Calculated properties

an isolated pair of neutral Mn and W atoms (lowest electronic state found, relative to the separate atoms) was studied in scalar-relativistic ωB97M-V (remark: not checked against measurements; lacks spin-orbit coupling, which matters here), where its interaction energy (1 Å apart) equals 122.7 eV, its interaction energy (1.1 Å apart) equals 71.11 eV, its interaction energy (1.2 Å apart) equals 40.67 eV, its interaction energy (1.3 Å apart) equals 22.68 eV, its interaction energy (1.4 Å apart) equals 12.41 eV and its interaction energy (1.5 Å apart) equals 6.831 eV.
an isolated neutral Ar–Ge atom pair (lowest state found, E(AB) − E(A) − E(B)) was studied in scalar-relativistic ωB97M-V (remark: not checked against measurements), where its interaction energy (0.2 Å apart) equals 10733.9 eV, its interaction energy (0.25 Å apart) equals 6584.5 eV, its interaction energy (0.3 Å apart) equals 4252.7 eV, its interaction energy (0.35 Å apart) equals 2893.3 eV, its interaction energy (0.4 Å apart) equals 2063.4 eV and its interaction energy (0.45 Å apart) equals 1522.4 eV.
Within scalar-relativistic LDA, an isolated neutral Na–Sc atom pair (lowest state found, E(AB) − E(A) − E(B)) (remark: not checked against measurements) is found to have an interaction energy (0.125 Å apart) of 11438.9 eV, an interaction energy (0.15 Å apart) of 8337.0 eV, an interaction energy (0.2 Å apart) of 4798.0 eV, an interaction energy (0.25 Å apart) of 2997.3 eV, an interaction energy (0.3 Å apart) of 2012.4 eV and an interaction energy (0.35 Å apart) of 1434.2 eV.
Within scalar-relativistic LDA, an isolated neutral Y–Hg atom pair (lowest state found, E(AB) − E(A) − E(B)) (remark: not checked against measurements) is found to have an interaction energy (2.4 Å apart) of 0.352 eV, an interaction energy (2.6 Å apart) of -0.285 eV, an interaction energy (2.8 Å apart) of -0.529 eV and an interaction energy (3 Å apart) of -0.578 eV.
an isolated neutral P–Ir atom pair (lowest state found, E(AB) − E(A) − E(B)) was studied in scalar-relativistic PBE0 (remark: not checked against measurements), where its interaction energy (0.6 Å apart) equals 894.9 eV, its interaction energy (0.7 Å apart) equals 528.3 eV and its interaction energy (0.8 Å apart) equals 321.9 eV.
Within scalar-relativistic PBE0, an isolated neutral F–Mg atom pair (lowest state found, E(AB) − E(A) − E(B)) (remark: not checked against measurements) is found to have an interaction energy (0.9 Å apart) of 45.87 eV, an interaction energy (1 Å apart) of 26.20 eV, an interaction energy (1.1 Å apart) of 13.22 eV, an interaction energy (1.2 Å apart) of 5.334 eV, an interaction energy (1.3 Å apart) of 0.670 eV and an interaction energy (1.4 Å apart) of -2.011 eV.
Within scalar-relativistic r2SCAN, an isolated neutral K–Ru atom pair (lowest state found, E(AB) − E(A) − E(B)) (remark: not checked against measurements) is found to have an interaction energy (2 Å apart) of 0.767 eV, an interaction energy (2.2 Å apart) of 0.043 eV, an interaction energy (2.4 Å apart) of -0.436 eV and an interaction energy (2.6 Å apart) of -0.834 eV.
Within scalar-relativistic MP2, an isolated neutral Ne–P atom pair (lowest state found, E(AB) − E(A) − E(B)) (remark: not checked against measurements) is found to have an interaction energy (1.4 Å apart) of 7.167 eV, an interaction energy (1.5 Å apart) of 5.486 eV, an interaction energy (1.6 Å apart) of 4.382 eV, an interaction energy (1.8 Å apart) of 2.990 eV, an interaction energy (2 Å apart) of 1.663 eV and an interaction energy (2.2 Å apart) of 0.894 eV.
an isolated neutral Ni–Mo atom pair (lowest state found, E(AB) − E(A) − E(B)) was studied in scalar-relativistic PBE0 (remark: not checked against measurements), where its interaction energy (0.6 Å apart) equals 1010.6 eV, its interaction energy (0.7 Å apart) equals 541.9 eV, its interaction energy (0.8 Å apart) equals 304.4 eV, its interaction energy (0.9 Å apart) equals 178.5 eV, its interaction energy (1 Å apart) equals 107.3 eV and its interaction energy (1.1 Å apart) equals 65.01 eV.
an isolated neutral Ar–Sn atom pair (lowest state found, E(AB) − E(A) − E(B)) was studied in scalar-relativistic r2SCAN (remark: not checked against measurements), where its interaction energy (0.6 Å apart) equals 959.6 eV, its interaction energy (0.7 Å apart) equals 568.9 eV, its interaction energy (0.8 Å apart) equals 348.6 eV, its interaction energy (0.9 Å apart) equals 224.5 eV, its interaction energy (1 Å apart) equals 150.5 eV and its interaction energy (1.1 Å apart) equals 103.3 eV.
Within scalar-relativistic r2SCAN, an isolated neutral V–Ge atom pair (lowest state found, E(AB) − E(A) − E(B)) (remark: not checked against measurements) is found to have an interaction energy (0.6 Å apart) of 667.9 eV, an interaction energy (0.7 Å apart) of 396.7 eV and an interaction energy (0.8 Å apart) of 249.3 eV.
an isolated pair of neutral Y and Re atoms (lowest electronic state found, relative to the separate atoms) was studied in scalar-relativistic CCSD(T) (remark: not checked against measurements; lacks spin-orbit coupling, which matters here), where its interaction energy (1.1 Å apart) equals 138.2 eV, its interaction energy (1.2 Å apart) equals 85.26 eV, its interaction energy (1.3 Å apart) equals 52.22 eV, its interaction energy (1.4 Å apart) equals 31.36 eV, its interaction energy (1.5 Å apart) equals 18.24 eV and its interaction energy (1.6 Å apart) equals 10.16 eV.
an isolated neutral Be–I atom pair (lowest state found, E(AB) − E(A) − E(B)) was studied in scalar-relativistic CCSD(T) (remark: not checked against measurements; the basis may hold a barely bound electron too tightly), where its interaction energy (0.3 Å apart) equals 1740.9 eV.
Within scalar-relativistic LDA, an isolated neutral Mg–Ca atom pair (lowest state found, E(AB) − E(A) − E(B)) (remark: not checked against measurements) is found to have an interaction energy (0.125 Å apart) of 11898.4 eV, an interaction energy (0.15 Å apart) of 8674.0 eV, an interaction energy (0.2 Å apart) of 4997.3 eV, an interaction energy (0.25 Å apart) of 3130.8 eV, an interaction energy (0.3 Å apart) of 2112.0 eV and an interaction energy (0.35 Å apart) of 1516.0 eV.
an isolated neutral Ca–Zr atom pair (lowest state found, E(AB) − E(A) − E(B)) was studied in scalar-relativistic CCSD(T) (remark: not checked against measurements), where its interaction energy (1.5 Å apart) equals 18.73 eV, its interaction energy (1.6 Å apart) equals 12.82 eV, its interaction energy (1.8 Å apart) equals 5.954 eV, its interaction energy (2 Å apart) equals 2.799 eV and its interaction energy (2.6 Å apart) equals 0.468 eV.
Within scalar-relativistic ωB97M-V, an isolated pair of neutral S and Ni atoms (lowest electronic state found, relative to the separate atoms) (remark: not checked against measurements) is found to have an interaction energy (0.5 Å apart) of 857.6 eV, an interaction energy (0.6 Å apart) of 492.6 eV, an interaction energy (0.7 Å apart) of 273.5 eV, an interaction energy (0.8 Å apart) of 152.9 eV, an interaction energy (0.9 Å apart) of 88.85 eV and an interaction energy (1 Å apart) of 53.80 eV.
an isolated pair of neutral N and P atoms (lowest electronic state found, relative to the separate atoms) was studied in scalar-relativistic CCSD(T) (remark: not checked against measurements), where its interaction energy (0.8 Å apart) equals 67.92 eV, its interaction energy (0.9 Å apart) equals 36.36 eV, its interaction energy (1 Å apart) equals 16.83 eV, its interaction energy (1.1 Å apart) equals 5.379 eV, its interaction energy (1.2 Å apart) equals -1.009 eV and its interaction energy (1.3 Å apart) equals -4.298 eV.
Within scalar-relativistic LDA, an isolated neutral Be–Sr atom pair (lowest state found, E(AB) − E(A) − E(B)) (remark: not checked against measurements) is found to have an interaction energy (0.1 Å apart) of 10491.1 eV, an interaction energy (0.125 Å apart) of 7251.7 eV, an interaction energy (0.15 Å apart) of 5239.7 eV, an interaction energy (0.2 Å apart) of 3024.3 eV, an interaction energy (0.25 Å apart) of 1943.0 eV and an interaction energy (0.3 Å apart) of 1342.5 eV.
Within scalar-relativistic ωB97M-V, an isolated neutral H–Ne atom pair (lowest state found, E(AB) − E(A) − E(B)) (remark: not checked against measurements) is found to have an interaction energy (1.2 Å apart) of 1.965 eV, an interaction energy (1.3 Å apart) of 1.484 eV, an interaction energy (1.4 Å apart) of 1.118 eV, an interaction energy (1.5 Å apart) of 0.842 eV, an interaction energy (1.6 Å apart) of 0.635 eV and an interaction energy (1.8 Å apart) of 0.363 eV.
an isolated neutral Ca–Rb atom pair (lowest state found, E(AB) − E(A) − E(B)) was studied in scalar-relativistic Hartree-Fock (remark: not checked against measurements), where its interaction energy (1.2 Å apart) equals 75.73 eV, its interaction energy (1.3 Å apart) equals 54.87 eV, its interaction energy (1.4 Å apart) equals 40.19 eV, its interaction energy (1.5 Å apart) equals 29.81 eV, its interaction energy (1.6 Å apart) equals 22.27 eV and its interaction energy (1.8 Å apart) equals 12.85 eV.
an isolated neutral O–Ar atom pair (lowest state found, E(AB) − E(A) − E(B)) was studied in scalar-relativistic Hartree-Fock (remark: not checked against measurements), where its interaction energy (0.8 Å apart) equals 76.05 eV, its interaction energy (0.9 Å apart) equals 43.65 eV, its interaction energy (1 Å apart) equals 25.66 eV, its interaction energy (1.1 Å apart) equals 15.72 eV, its interaction energy (1.2 Å apart) equals 10.27 eV and its interaction energy (1.3 Å apart) equals 7.325 eV.
an isolated pair of neutral K and Cd atoms (lowest electronic state found, relative to the separate atoms) was studied in scalar-relativistic PBE0 (remark: not checked against measurements), where its interaction energy (0.25 Å apart) equals 9507.7 eV, its interaction energy (0.3 Å apart) equals 6348.7 eV, its interaction energy (0.35 Å apart) equals 4295.3 eV, its interaction energy (0.4 Å apart) equals 3009.3 eV, its interaction energy (0.45 Å apart) equals 2180.1 eV and its interaction energy (0.5 Å apart) equals 1621.4 eV.
an isolated neutral He–Ir atom pair (lowest state found, E(AB) − E(A) − E(B)) was studied in scalar-relativistic PBE0 (remark: not checked against measurements), where its interaction energy (0.1 Å apart) equals 9430.6 eV, its interaction energy (0.125 Å apart) equals 6433.1 eV, its interaction energy (0.15 Å apart) equals 4583.7 eV, its interaction energy (0.2 Å apart) equals 2534.7 eV, its interaction energy (0.25 Å apart) equals 1543.0 eV and its interaction energy (0.3 Å apart) equals 1011.5 eV.
an isolated neutral Ge–Sn atom pair (lowest state found, E(AB) − E(A) − E(B)) was studied in scalar-relativistic Hartree-Fock (remark: not checked against measurements), where its interaction energy (2.2 Å apart) equals -0.083 eV.